Computed values

Q: What does LAK on r²SCAN geometries give for a Ga atom (bonded to 4 O at 1.80 to 1.88 Å) in reduced-density amorphous InGaZnO4 (ρ = 5.53 g cm⁻³) (pristine, quenched model 6) (remark: such values missed their lab check; a learned potential made the glass)?
A: The ⁷¹Ga quadrupolar coupling constant C_Q is 13.6 MHz.